{"formula": "YIrSi", "sg": "Pnma", "xc": "r²SCAN", "occupation n_4d per Y atom": 2.2, "occupied Y 4d band centre relative to E_F [eV]": -2.81, "occupation n_5d per Ir atom": 8.0, "occupied Ir 5d band centre relative to E_F [eV]": -3.18, "occupation n_3p per Si atom": 2.9, "occupied Si 3p band centre relative to E_F [eV]": -3.68}